Ba(C6H5O7)(H2O)5⁻ (aq), distorted dodecahedral, singlet, ligand bound by 1 alcohol OH and 2 carboxyl O, protonated at coordinated alcohol O; ligand, in any protonation state: citrate by ωB97M-V/SMD//B3LYP-D4 with no outer waters => WBI_min(Ba–O_carboxyl) 0.04, largest Wiberg index of the Ba–O bonds to carboxyl donor atoms 0.05, Wiberg bond order from Ba to the ligand's alcohol OH 0.04, Wiberg index of the barium–water bond 0.04